Simulation summary

RbPb2Cl5 (P2_1/c, monoclinic), geometry: r2SCAN-rVV10 | DD-RSH-CAM with spin-orbit coupling | calculated Eg^dir: 5.17 eV [experiment: band gap = 4.83 eV (monoclinic)]
Ni4B3 (Pnma) | r2SCAN-L | formation energy per atom: -0.2 eV/atom [experiment: formation enthalpy = -179.1 kJ/mol (orthorhombic, 298 K)]